Calculated properties

formula  symmetry  case  functional  isomer shift against InSb (Sb) [mm/s]  quadrupole coupling (Sb) [mm/s]  field gradient Vzz (Sb) [×10²¹ V/m²]  field gradient's asymmetry (Sb)
tetragonal Au7 Cu1 Ga2 Sb2  I4/mmm  121Sb Mössbauer spectrum  r²SCAN  -2.46  2.29  -5.22  0.02
NbSb2  I4/mcm  121Sb Mössbauer spectrum  r²SCAN  0.00  5.51  -12.6  0.87
La3ScSb2  Immm  121Sb Mössbauer spectrum  r²SCAN+rVV10  1.52  1.46  -3.34  0.45
monoclinic Cl6 Cs1 Sb1  C2/c  121Sb Mössbauer spectrum  r²SCAN+rVV10  4.72  0.58  -1.32  0.70